MACE-MPA-0+D3(BJ) (machine-learned potential) run on Sn2ZnMgO6 in R3, No. 146 finished: isotropic shear modulus μ (Hill approximation) = 63.91 GPa, VRH Young's modulus = 169.0 GPa, C11 = 283.9 GPa, C12 = 134.2 GPa, C13 = 95.80 GPa, C33 = 227.9 GPa
PBE+D3(BJ) run on AlGa2InSe4 in P3m1, No. 156, +2% biaxial strain in the (0001) plane, other dimensions held finished: average nearest-neighbor distance = 2.532 angstrom, min. In–1NN distance = 2.628 angstrom, maximum first-shell bond length around indium = 2.664 angstrom